First-principles data

crystal; symmetry; case; method; substitutional energy [eV]
Y2PtPd3In2; P3m1, No. 156; Cd_{In} (next to 6 Pd), 1 of 8 replaced; DFT (PBEsol); 0.5
Sr3Ni4Cu4; I-42m, No. 121; Au_{Cu}, 1 of 12 replaced; PET-OMat-S (machine-learned potential); -1.0